Calculated properties

Cu (Fm3̄m), adsorbed N* on the (100) facet, unreconstructed, with the step along [011], on the vicinal (9 -1 1) surface with terraces 11.4 Å wide, one N per 7.6 Å of step, with N at the step, bonded to 2 Cu of the step's edge and 1 Cu of the step's foot | DFT (PBEsol) (remark: not checked against measurements; on a coarse k-mesh; may be a saddle) | energy above its best site at the step: 0.89 eV